Calculated properties

Crystal, Symmetry, Case, Method, Remark, Specific surface energy [J m-2]
Y8RuCu2(110) surface, C2/m, film thickness 9.6 Å, r²SCAN+D3(BJ)-ATM, -, 1.28
Pd4AgSn(100) surface, C2/m, film thickness 4.2 Å, GGA-PBEsol, -, 1.71
Sr2ZnPBi, Cmc21, "(100) surface, 8.8 Å film", SevenNet-l3i5 (machine-learned potential), -, 0.48
MgTi2C(11-20) surface, R3m, film thickness 4.6 Å, HSE06, doubtful: it includes the strain energy of another functional's geometry, 2.20
ZrNbGa(100) surface, P4/nmm, film thickness 9.6 Å, WC, doubtful: it includes the strain energy of another functional's geometry, 2.27
ScZrRuCo(110) surface, P4mm, film thickness 9.0 Å, mBEEF, doubtful: it includes the strain energy of another functional's geometry, 2.05
WFe2Ni(100) surface, I-4m2, film thickness 3.6 Å, HSEsol, doubtful: it includes the strain energy of another functional's geometry, 2.53
Sn2Te5(010) surface, C2/m, film thickness 6.4 Å, r²SCAN, -, 0.28
ScGa2N3(010) surface, Cmc21, film thickness 8.6 Å, r²SCAN+D3(BJ)-ATM+SOC, doubtful: it includes the strain energy of another functional's geometry, 1.86
Ni4AgS8(001) surface, F-43m, film thickness 14.4 Å, PET-OMat-S (machine-learned potential), -, 0.27
Ba2MgF6, P-3m1, "(10-10) surface, 19.9 Å film", r²SCAN, -, 0.71
LaZnSi(11-20) surface, P-6m2, film thickness 10.4 Å, r²SCAN+SOC, -, 1.35
CaPd4Ge2, P42/mnm, "(001) surface, 5.8 Å film", GGA-PBEsol, -, 1.44
Ag2AlBO4, I-4, "(100) surface, 9.6 Å film", LDA, doubtful: it includes the strain energy of another functional's geometry, 1.59
MgCN2 (magnesium carbodiimide), P63/mmc, "(11-20) slab, film thickness 4.9 Å", HSE06, -, 0.78
Ta8V(110) surface, I4/mmm, film thickness 13.8 Å, HISS, doubtful: it includes the strain energy of another functional's geometry, 2.70
Sc2Zr3Zn2(11-20) surface, R3m, film thickness 4.8 Å, HSE03, doubtful: it includes the strain energy of another functional's geometry, 1.47
SrSiO3 (strontium metasilicate), Pna21, "(010) slab, film thickness 22.5 Å", LDA, doubtful: it includes the strain energy of another functional's geometry, 0.75
NbNi3, R-3m, "(0001) surface, 19.2 Å film", HSE12, doubtful: it includes the strain energy of another functional's geometry, 2.35
Pb2O3, P21/c, "(001) surface, 14.4 Å film", MACE-MPA-0 (machine-learned potential), -, 0.62
D019 MoCo3(0001) surface, -, film thickness 6.0 Å, EAM (force field), -, 1.83
Ir3Co, R-3m, "(11-20) surface, 4.0 Å film", GGA-PBEsol, -, 3.20
CsSnFBr2(010) surface, P21/m, film thickness 10.9 Å, optB88-vdW, doubtful: it includes the strain energy of another functional's geometry, 0.38
Mg2GaGe(010) surface, P21/m, film thickness 6.0 Å, HSE06, doubtful: it includes the strain energy of another functional's geometry, 0.78